DFT results

Formula & Space group & Functional & Result \\
\hline
RbPbTaO$_4$ & P2$_1$/m, No. 11 & r²SCAN with spin–orbit coupling & spin splitting ΔE$_{VB}$ 0.00 meV; valence-band spin-splitting coefficient α 0.00 eV Å; conduction-band spin splitting 0.00 meV; linear spin-splitting coefficient of the conduction band 0.00 eV Å \\
Li2Pb3USe6 & C2/m & r²SCAN+rVV10 & m$_e$* 11.00 m_0 \\